{"formula": "MnCo₂Al", "sg": "Fm3̄m, No. 225", "case": "+1.6% biaxial strain in the (001) plane", "xc": "r2SCAN-L", "calculated bandgap energy [eV]": 0.00}
{"formula": "La₂Rh₄ZnGe₃", "sg": "P4̄m2, No. 115", "xc": "hybrid DFT (HSE06)", "calculated bandgap energy [eV]": 0.00}